{"compound": "bixbyite In2O3", "system": "Mg-vacancy pair (MgIn–VO), at the In site with 6 O neighbors (average distance 2.19 Å), spin moment 1 μB in the +2 charge state and 0 μB in the +1 charge state, with the +1 charge state in a metastable structure", "method": "hybrid DFT (HSE06)", "remark": "the host itself traps this carrier about as well", "double donor level (+1/+2) above Ev [eV]": 0.19, "double donor level (+1/+2) below Ec [eV]": 2.41}